LAK on r²SCAN geometries predicts that a Zn atom (bonded to 5 O at 1.93 to 2.26 Å) in a-In–Ga–Zn–O with cation ratio In:Ga:Zn = 2:1:1 (melt-quench model no. 8, without defects) (remark: such values missed their lab check; a learned potential made the glass) has a ⁶⁷Zn quadrupole coupling constant (C_Q) of 30.3 MHz.

LAK on r²SCAN geometries gives a Zn atom (bonded to 4 O at 1.91 to 2.04 Å) in a-In–Ga–Zn–O with cation ratio In:Ga:Zn = 1:2:1 (melt-quench model no. 6, without defects) (remark: such values missed their lab check; a learned potential made the glass) a ⁶⁷Zn quadrupole coupling constant (C_Q) of -15.9 MHz.

r²SCAN gives a Zn atom (bonded to 5 O; to 4 O without the defect; 2.47 Å from the defect) at interstitial H (charge -1; as a hydroxyl; nearest metals Zn at 2.5 Å, Ga at 2.5 Å, Zn at 2.6 Å, Ga at 2.8 Å and Ga at 3.0 Å) in amorphous Ga-Zn-O with Ga:Zn = 5:1 (remark: such values missed their lab check; a learned potential made the glass; metals trap two of the electrons) a ⁶⁷Zn quadrupole coupling constant (C_Q) of 20.1 MHz and an electric field gradient asymmetry parameter of 0.62.

LAK on r²SCAN geometries predicts that a Zn atom (bonded to 4 O at 1.89 to 2.22 Å) in amorphous Ga-Zn-O with Ga:Zn = 1:1 (melt-quench model no. 7, without defects) (remark: such values missed their lab check; a learned potential made the glass) has a ⁶⁷Zn quadrupole coupling constant (C_Q) of 46.6 MHz.

LAK on r²SCAN geometries predicts that a Zn atom (bonded to 5 O at 1.89 to 2.46 Å) in amorphous In-Zn-O with In:Zn = 1:5 (melt-quench model no. 4, without defects) (remark: such values missed their lab check; a learned potential made the glass) has a ⁶⁷Zn quadrupole coupling constant (C_Q) of -20.3 MHz.

r²SCAN with semicore states predicts that a Zn atom (bonded to 4 O at 1.92 to 2.00 Å) in amorphous Ga-Zn-O with Ga:Zn = 1:2 (melt-quench model no. 5, without defects) (remark: such values missed their lab check; a learned potential made the glass) has a ⁶⁷Zn quadrupole coupling constant (C_Q) of -13.2 MHz.

HSE06 on r²SCAN geometries predicts that a Zn atom (bonded to 4 O; 3.20 Å from the defect) at interstitial H (charge -1; as H on metal; nearest metals Zn at 1.7 Å, Zn at 1.8 Å, Zn at 2.9 Å, Zn at 3.0 Å and Ga at 3.1 Å) in amorphous Ga-Zn oxide (Ga:Zn = 1:5) (remark: such values missed their lab check; a learned potential made the glass; usually not the lowest form at this charge) has a ⁶⁷Zn quadrupole coupling constant (C_Q) of -28.7 MHz.

r²SCAN with semicore states predicts that a Zn atom (bonded to 4 O at 1.93 to 2.01 Å) in a-In–Ga–Zn–O with cation ratio In:Ga:Zn = 2:1:3 (melt-quench model no. 3, without defects) (remark: such values missed their lab check; a learned potential made the glass) has a ⁶⁷Zn quadrupole coupling constant (C_Q) of 25.4 MHz.

LAK on r²SCAN geometries predicts that a Zn atom (bonded to 4 O; 3.85 Å from the defect) at an O vacancy holding one H (charge +1; as H on metal; the missing O was bonded to 3 Ga; nearest metals Ga at 1.8 Å, Ga at 1.9 Å, Ga at 2.8 Å, Ga at 3.5 Å and Ga at 3.7 Å) in amorphous Ga-Zn-O with Ga:Zn = 2:1 (remark: such values missed their lab check; a learned potential made the glass; includes a lasting rearrangement of the glass) has a ⁶⁷Zn quadrupole coupling constant (C_Q) of 12.6 MHz.

r²SCAN predicts that a Zn atom (with a share of the trapped electrons; neighbours O at 1.96 and 1.97 Å; nearest metal Zn at 2.42 Å; 1.66 Å from the defect) at an O vacancy with one H 4.2 Å away (charge -1; as H on metal; the missing O was bonded to 4 Zn; the metals nearest to the vacant site are Zn at 1.5 Å, Zn at 1.7 Å, In at 2.1 Å, Zn at 2.7 Å and Zn at 3.3 Å) in a-In–Ga–Zn–O with cation ratio In:Ga:Zn = 1:1:4 (remark: such values missed their lab check; a learned potential made the glass; it may ionize in a larger cell; metals trap two of the electrons, and in HSE06 such forms are almost never as stable as charge +1) has a ⁶⁷Zn quadrupole coupling constant (C_Q) of 38.0 MHz and an electric field gradient asymmetry parameter of 0.30.

r²SCAN with semicore states predicts that a Zn atom (bonded to 4 O at 1.93 to 2.02 Å) in amorphous In-Zn-O with In:Zn = 1:3 (melt-quench model no. 6, without defects) (remark: such values missed their lab check; a learned potential made the glass) has a ⁶⁷Zn quadrupole coupling constant (C_Q) of 13.8 MHz.

LAK on r²SCAN geometries predicts that a Zn atom (bonded to 4 O; 3.42 Å from the defect) at interstitial H (charge -1; as a hydroxyl; nearest metals Ga at 2.4 Å, In at 2.6 Å, In at 2.7 Å, In at 2.7 Å and In at 3.2 Å) in a-In–Ga–Zn–O with cation ratio In:Ga:Zn = 10:1:1 (remark: such values missed their lab check; a learned potential made the glass; metals trap two of the electrons, and in HSE06 such forms are almost never as stable as charge +1; includes a lasting rearrangement of the glass) has a ⁶⁷Zn quadrupole coupling constant (C_Q) of 40.1 MHz.